Calculated properties

| Formula | Space group | Functional | Estimated depth of the Ce³⁺ 5d level below the conduction band edge [eV] |
|---|---|---|---|
| Ca3GeSi2O9 | P-1 | PBEsol, at the ground state's structure | -0.05 |